ordered GaP0.5Sb0.5 in P3m1, +2% biaxial strain in the (0001) plane
functional: r²SCAN+D3(BJ)
calculated VBM–CBM gap: 0.00 eV

rutile ZnF2 in P42/mnm, at 2.5 GPa
functional: GGA-PBEsol
lattice parameter a: 4.669 Å
c lattice constant: 3.122 Å
crystal density: 5.045 g/cm^3
average distance from each atom to its closest neighbor: 2.002 Å
mean distance between the zinc site and the 6 closest atoms: 2.021 Å
experimental value: ZnF2 (P42/mnm) at ambient pressure: a = 4.715, c = 3.131 Å, density = 4.95 g/cm³ (298 K)

ordered Hf0.6Zr0.4S0.6Se1.4 in P3m1, +0.75% biaxial strain in the (0001) plane
functional: MACE-MPA-0+D3(BJ) (machine-learned potential)
mean atomic volume: 23.8 Å3/atom

ordered AgCl0.5Br0.5 in R-3m, -1.5% biaxial strain in the (0001) plane
functional: GGA-PBE
remark: without LO-TO splitting
maximum zone-center phonon frequency (no LO-TO splitting): 152 cm^-1

Ag2InSn in P3m1, +0.8% biaxial strain in the (0001) plane
functional: GGA-PBEsol
remark: doubtful
density of electronic states g(E) within roughly 0.2 eV on either side of the Fermi level: 0.369 states/eV per atom
energy relative to the unstrained structure: 0.998 meV/atom

Zr4Co4Sb3P in P-43m
functional: PET-OMat-S (machine-learned potential)
remark: without LO-TO splitting
maximum zone-center phonon frequency (no LO-TO splitting): 263 cm^-1

ordered Sn0.25Ge0.75 in P3m1
functional: r²SCAN
lattice parameter a: 4.162 Å
c lattice constant: 6.882 Å
crystal density: 5.416 g/cm^3
average distance from each atom to its closest neighbor: 2.515 Å

PdNi3Si4 in Pm
functional: GFN1-xTB (tight binding)
remark: doubtful: it relaxed to a cell whose proportions differ from the given one's by over 8%
B0: 101 GPa

HfZrSn2O8 in P2
functional: MACE-MPA-0 (machine-learned potential)
softest optical mode frequency at q = 0 (negative if unstable): 107.8 cm^-1

ScZnAlO4 in R3m
functional: GGA-PBEsol
conduction-band effective mass: 0.40 mₑ

PbWO5 in Pm
functional: GGA-PBE
hole effective mass (harmonic mean over directions): 1.919 mₑ

ZrSi2O6 in C2, +1% uniaxial strain along [100]
functional: RPBE
calculated minimum vertical band gap: 5.387 eV